First-principles data

| Crystal | System | Theory | Remark | Result |
|---|---|---|---|---|
| p(2×2)-reconstructed Si(100) slab (initially adsorbate-free, tilted dimers) with HF added at an areal density of 3.4 nm⁻² | recoil ejection of F from the surface, PKA: outermost F with 1 F–Si bond to the surface, direction: outward normal, cell: 1.18 nm², temperature: 0 K | r²SCAN molecular dynamics | not checked against measurements | outward kinetic energy left to the F once it has escaped (estimated after a recoil of 6.819 eV) 0.16 eV; outward kinetic energy left to the F once it has escaped (estimated after a recoil of 8.42 eV) 2.06 eV |
| initially bare TiN(100), then modified (N replaced by 3 F: 2.8 per nm²) | recoil ejection of F from the surface, F recoil perpendicular to and away from the surface, outermost site, 2 F–Ti surface bonds, cell area 0.71 nm², 0 K | r²SCAN molecular dynamics | not checked against measurements; the fragment may still share charge with the slab where its flight was stopped | outward kinetic energy left to the F once it has escaped (estimated after a recoil of 9.757 eV) 0.66 eV |